Computed values

formula; symmetry; theory; remark; magnetic moment [Bohr magnetons per atom]
triclinic CuGeF6; P-1, triclinic; DFT-r2SCAN; -; 0.12
NbCoSe2; P-4m2; rVV10+SOC; -; 0.10
orthorhombic UO2Br; Cmcm, orthorhombic; optB86b-vdW+U; -; 0.25
tetragonal MgMnZn2N; P4/mmm, tetragonal; OFR2; not the ground state; 0.56